Formula & Space group & Functional & Result \\
\hline
CdCuZn2 & P4/mmm & DFT-PBEsol & lowest optical phonon at the zone centre (negative if imaginary) 81.73 cm⁻¹ \\
Cs2RbGaF6 & Fm-3m, no. 225 & DFT (r2SCAN) & lowest optical phonon at the zone centre (negative if imaginary) 45.26 cm⁻¹; mean electronic relative permittivity 2.213; long-wavelength refractive index (mean over directions) 1.488; birefringence (extraordinary less ordinary index) 0.000 \\